Q: What does vdW-DF-C09 give for AlRu₆Ti (Pmm2)?
A: The formation energy is -0.18 eV/atom.

Q: What does LDA give for PbMoO₂ (P3m1)?
A: The formation energy is -1.45 eV/atom.

Q: What does rVV10 give for Au₂PSe (R3̄m) (remark: doubtful: it includes the strain energy of another functional's geometry)?
A: The formation energy is 0.19 eV/atom.

Q: What does PET-MAD-S 1.6 (machine-learned potential) give for MgCdSTe (R3m)?
A: The formation energy is -0.98 eV/atom.